corundum-type Ga2O3, As substitutional on O (As_{O}), charge state +5, off-site As (interstitial–vacancy-like), free-carrier scattering neglected, defect concentration 1×10²⁰ cm⁻³, directionally averaged; HSE06 (partly with r²SCAN force constants) + T-matrix and Boltzmann transport (remark: the same calculation in r2SCAN missed its lab check on dopants that give free carriers; the defect's scattering is probably a little low; rough, as a distortion around the defect is nearly unstable); phonon thermal conductivity at 200 K 10.1 W/m·K; phonon thermal conductivity at 400 K 6.59 W/m·K; phonon thermal conductivity at 600 K 5.03 W/m·K
ZnO, Fe in an interstitial position (Fe_{i}), 1 × 10^20 defects per cm^3, each with charge +2 and 4 unpaired electrons, no scattering by free carriers, mean over crystal directions; r²SCAN + T-matrix and Boltzmann transport (remark: this method missed its lab check on dopants that give free carriers; the defect's scattering is probably a little low; leaves out scattering by the defect's spin or reorientation); phonon thermal conductivity at 200 K 37.1 W/m·K; phonon thermal conductivity at 400 K 20.7 W/m·K; phonon thermal conductivity at 600 K 14.3 W/m·K